formula	symmetry	method	result
CsKPtF₆	P3̄1c	r2SCAN	calculated minimum direct band gap 3.45 eV; calculated band gap including spin-orbit coupling 3.13 eV
uranium oxytribromide (UOBr₃)	C2/m	HSE06	calculated minimum direct band gap 2.64 eV
C4H8CdF4MoN2O4	P3221	HSE06	calculated minimum direct band gap 4.44 eV; calculated band gap including spin-orbit coupling 4.42 eV
AuCOCl	Cmcm	HSE06	calculated minimum direct band gap 3.80 eV; calculated band gap including spin-orbit coupling 3.06 eV; calculated minimum direct band gap with spin-orbit coupling 3.61 eV
BaCoO3	C2	HSE06	calculated minimum direct band gap 2.22 eV
gadolinium scandate (GdScO₃)	R3̄	r2SCAN	calculated minimum direct band gap 4.83 eV
Bi₂Te₂BrCl	P3m1	HSE06	calculated minimum direct band gap 1.75 eV; calculated band gap including spin-orbit coupling 0.68 eV; calculated minimum direct band gap with spin-orbit coupling 0.71 eV
SrSn₂P₂	P3̄m1	HSE06	calculated minimum direct band gap 0.67 eV; calculated band gap including spin-orbit coupling 0.13 eV; calculated minimum direct band gap with spin-orbit coupling 0.65 eV